Calculated properties

Q: What does DFT-LDA give for a neutral vacant S site (site 3 of 3) in a sheet of ordered Sn0.75Si0.25S2 (24-site supercell, all Δμ = 0 relative to the elemental phases) (remark: doubtful: it includes the strain energy of another functional's geometry)?
A: The E_form is 1.8 eV.